## monoclinic Ga₂O₃, Mo dopant on a Ga site, charge +2, spin 1/2, on the Ga site with 6 O at a mean 2.00 Å, about Cs symmetry, nucleus: Mo with 6 O at 1.90 to 2.09 Å, part of the defect and with the most spin
HSE06 results
remark: transition-metal guests' couplings missed their lab check; the orbital term is left out, and may be large
⁹⁵Mo hyperfine A-tensor eigenvalue with the smallest absolute value: 33.0 MHz
intermediate-magnitude principal value of the ⁹⁵Mo hyperfine tensor: 48.5 MHz
⁹⁵Mo HFC tensor principal component (largest in magnitude): 146 MHz
core-polarization contribution to the isotropic ⁹⁵Mo hyperfine constant: 19.2 MHz